Simulation summary

* clean InSb(110), reaction Zn(CH3)2(g) → ZnCH3* + CH3* (dissociative adsorption; ZnCH3 goes to the Sb atom and CH3 to the In atom) at two bonded surface atoms (bare In and bare Sb), 1.80 nm² cell: r2SCAN+rVV10 Bader charge of the reacting Sb atom at the transition state -0.63 e, Bader charge of the reacting In atom at the transition state 0.62 e, Bader charge of the reacting Zn atom at the transition state 0.72 e, Bader charge of the reacting C atom at the transition state -0.46 e